DFT (PBE) gives the (100) surface plane of Co-Cu-Al compound CoCuAl [No. 107] (4.3 Å thin film) a work function of 4.21 eV.
DFT (PBEsol) predicts that the (100) surface plane of Cu-Zn-Al compound CuZnAl₄ [No. 97] (12.2 Å thin film) has a work function of 4.39 eV.